| compound | symmetry | system | theory | remark | result |
|---|---|---|---|---|---|
| porous organosilicate glass (SiCOH) with two methyl groups to three Si (modelled as Si27C18O45H54) | - | reaction Si-O + HBr → Si-Br + H-O of one molecule with one Si-O bond, at one 1.62 Å bond picked as typical, with the attacked Si bonded to 3 O and 1 C, and the leaving O to 2 Si at an angle of 141° to the bond, in the product | r2SCAN+rVV10 | the glass is a bond-switching model | Si···O separation of the attacked centre and the leaving atom 3.46 Å; Si–Br distance (attacked atom to the molecule's Br) 2.21 Å; Br(molecule)–H(transferred) distance 3.03 Å; d(O_leaving–H_transferred) 0.97 Å |
| F⁻ attack on a Si(GeH3)2F-GeH3 cluster representing SiGe with Si–Ge bond rupture in aqueous medium | - | 3 additional explicit water molecules, 1 M etchant, associative mechanism | PBE0-D3(BJ)/SMD//B3LYP-D4 | this method missed its lab check | ΔGRC relative to isolated reactants (T = 25 °C) 38.0 kJ/mol; G(first intermediate, adduct) − G(separated reactants) at 25 °C 18.9 kJ/mol; ΔG of TS2 vs. separated reactants (Si–Ge cleavage, 25 °C) 54.7 kJ/mol; ΔG(IM2) relative to isolated reactants (bond cleaved, new group on central atom, T = 25 °C) 59.5 kJ/mol; relative free energy ΔG of the bond-cleaved intermediate Int3 bearing a new group on the centre at 25 °C (separated reactants taken as zero) 59.0 kJ/mol; fourth transition-state free energy with respect to infinitely separated reactants (hydrogen transfer, 25 °C) 62.7 kJ/mol |
| CNH adsorbed on the Si-terminated TaSi2(10-12) surface | - | - | rev-vdW-DF2 | this method missed its lab check | formation energy relative to CH4(g), NH3(g) and H2(g) 1.25 eV |
| adsorbed HCOOH on β-Si3N4(0001) with surface densities of 6.0 nm⁻² OH and 6.0 nm⁻² NH | - | molecular adsorption, coverage 0.67 nm⁻² | r2SCAN+rVV10 | the surface is metastable, as it has a lower form | shortest O-H···O hydrogen bond length, from the adsorbate's H to the acceptor 1.71 Å; maximum change in C–O bond length upon adsorption -0.032 Å; maximum change in O–H bond length upon adsorption 0.023 Å; maximum change in C–H bond length upon adsorption -0.001 Å |
| the gas-phase dissociation HfCl3(NSi2H6)⁺ → HfCl2(NSi2H6)⁺ (rearranged) + Cl | - | - | ωB97M-V//ωB97X-D3(BJ) | not checked against measurements | fragmentation energy at 0 K 2.04 eV |
| bare Cu(111) | - | CF3C2H4SH adsorbed, 0.88 nm² cell | r2SCAN+rVV10 | - | adsorption-induced dipole moment per cell, positive if its positive end points away from the surface 0.34 e Å; work function change ΔΦ on adsorption -0.69 eV; ΔZPE for adsorption 0.01 eV; harmonic-limit adsorption entropy at 250 °C, 1 bar -180 J/(mol K) |
| Ti(CH3)Cp adsorbed on Si-terminated C54-TiSi2(111) | - | - | RPBE//rev-vdW-DF2 | the same calculation in rev-vdW-DF2 missed its lab check | formation energy relative to Ti(s), CH4(g) and H2(g) 6.35 eV |
| dissociative electron attachment to gas-phase SiHBr3 yielding SiBr3⁻ + H | - | - | CCSD(T)//ωB97X-D3(BJ) | not checked against measurements | 0 K thermochemical limit for the reaction 0.64 eV |
| BCl3 on an initially clean (100) surface of TiN | - | molecular adsorption, coverage 0.86 nm⁻² | r2SCAN+rVV10 | - | adsorbate charge state from Bader charge analysis (net charge, electron gain negative) -0.05 e; adsorbate-induced work function change 0.85 eV |
| AlH3 adsorbed on the Al/Ir termination of IrAl(110) | - | - | rev-vdW-DF2 | a bond is so stretched that an adsorbate may be little more than its pieces | minimum adsorbate–surface Al–Ir distance 2.45 Å; shortest bond from adsorbate Al to surface Al 2.84 Å; minimum adsorbate–surface H–Ir distance 1.64 Å; d(Al–H) in the adsorbate 1.58 Å |
| the gas-phase ion-pair formation e⁻ + SnH(NH2) → SnH⁺ + NH2⁻ + e⁻ | - | - | B2GP-PLYP-D3(BJ)//ωB97X-D3(BJ) | not checked against measurements | 0 K thermochemical limit for the reaction 9.81 eV |
| lone indium adatom on suspended monolayer 1H-TaS2 with a tantalum monovacancy | - | - | rev-vdW-DF2 | the same calculation in r2SCAN+rVV10 missed its lab check | maximum binding energy over all sites, relative to the free atom (positive = bound) 4.45 eV; energy at the most stable site relative to bulk In -2.02 eV; energy relative to an adatom on the pristine sheet at its deepest site -1.26 eV |
| elementary step Mo(HI)(NH)I2* → Mo(NH)I2* + HI* on the Mo/N termination of β-Mo2N(001) | - | - | harmonic transition-state theory on RPBE//rev-vdW-DF2 | a bond is so stretched that an adsorbate may be little more than its pieces; the program warned about an electronic state; the path may not begin at the reactant's pose; only an estimate, as no saddle converged | base-10 logarithm of the forward reaction rate constant in s⁻¹ at 200 °C 9.9; base-10 logarithm of the forward reaction rate constant in s⁻¹ at 300 °C 10.4; base-10 logarithm of the forward reaction rate constant in s⁻¹ at 400 °C 10.7 |
| Si dangling bond with two Si and one O back bonds near the Si(001)/Al2O3 interface | - | 0.6 Å into the Si from interface 2, the lower (001) face of Si against Al2O3, total charge 0, reaction: Si• + H2O → Si-OH + H | LC-ωPBE | one path at one site in one model; a route with other bond changes is lower; the released atom ends up bonded, not free; an end point may not be fully relaxed; not checked against measurements | saddle-point energy relative to the neutral dangling bond and H2O at infinite separation 0.90 eV |
| YB4 | P4/mbm | r2SCAN structure | r2SCAN + Boltzmann transport with a constant mean free path | this method missed its lab check; the bands' parts of the mean Hall coefficient nearly cancel, so unequal scattering could change even its sign; so anisotropic that a polycrystal's value can lie far from the mean | apparent Hall density at T = 295 K based on the magnitude of the average RH 1.01 ×10²² cm⁻³; carrier Hall mobility normalised to a mean free path of 1 nm at 295 K 2.03 cm²/Vs |
| methylated a-SiO2 (SiOCH model) with 2.8 Si-CH3 and 1.4 OH per nm² | - | reaction OH* + EtOH → OEt* + H2O (EtOH = ethanol), surface cell area 1.45 nm² | r2SCAN+rVV10 | one patch of a glass that a learned potential made; the slab may have a lower form | interatomic distance across the newly formed Si–O bond in the relaxed product 1.61 Å |